DFT results

Q: What does WC give for RbNaMg₂P₂ (P4mm) (remark: doubtful: it includes the strain energy of another functional's geometry)?
A: The formation energy per atom is -0.62 eV/atom.

Q: What does HSE06 hybrid DFT give for WV (Fd3̄m) (remark: doubtful: it includes the strain energy of another functional's geometry)?
A: The formation energy per atom is -0.07 eV/atom.